Computed values

PBEsol run on PdIn in No. 221, DFT-r2SCAN optimised crystal structure finished: product ρλ of resistivity and mean free path (constant mean free path) = 8.89 ×10⁻¹⁶ Ω m²
PBE0-D3(BJ) run on gaseous [GaH3]2 finished: shortest Ga-H distance (centre to ligand) = 1.538 Å, longest Ga-H distance (centre to ligand) = 1.743 Å, intrinsic atomic orbital charge on the central Ga = 0.39 e, Bader charge on the central Ga = 1.17 e, distance between the two central atoms = 2.570 Å